r²SCAN predicts that MoCuNi2 (#139) (remark: doubtful) has a bare c-axis plasma frequency ωp,c of 3.509 eV.
PBEsol predicts that Hf2TiCN2 (#44) has a cell volume per atom of 11 A^3/atom.